Simulation summary

Task: estimate the rev-vdW-DF2 result for a single Ni adatom on bare TiN(111), ending in Ti (remark: the program warned about an electronic state).
Answer: nearest-neighbor Ti distance at the saddle point of the minimum-barrier hop 2.33 angstrom, height above the topmost atom of the clean surface at the saddle point of the lowest-barrier hop 1.77 angstrom, Bader charge at the transition state for the most favourable hop -0.81 e and magnitude of the adatom's Hirshfeld spin moment at the transition state of the lowest-barrier hop 0.28 μB